Calculated properties

We ran LDA on PbBi₂SnO₆ [R3] ((10-10) in-plane biaxial strain of -1%) and found that its hole eff. mass (directional harmonic avg.) is 1.308 m_0, its ΔE vs. the undeformed cell is 0.592 meV/atom and its direction-averaged in-plane stress σ_ip (positive for tension) is -0.478 GPa.
When GaAlB2N4 [Amm2] (+2% uniaxial strain along [100]) is calculated with vdW-DF-cx, the hole eff. mass (directional harmonic avg.) is 0.677 m_0, the ΔE vs. the undeformed cell is 4.780 meV/atom and the uniaxial normal stress (compression negative) is 8.968 GPa.
When Pb2P2S7 [C2] (+1% uniaxial strain along [001]) is calculated with PBE (remark: doubtful: it relaxed to a cell whose proportions differ from the given one's by over 8%), the hole eff. mass (directional harmonic avg.) is 1.045 m_0, the ΔE vs. the undeformed cell is 0.250 meV/atom and the uniaxial normal stress (compression negative) is 0.269 GPa.
We ran LDA on Y₂ScInN₄ [P2/m] ((001) biaxial strain, ε_∥ = -2.4%, ε_⊥ = 0) and found that its hole eff. mass (directional harmonic avg.) is 0.410 m_0, its ΔE vs. the undeformed cell is 22.68 meV/atom and its direction-averaged in-plane stress σ_ip (positive for tension) is -12.46 GPa.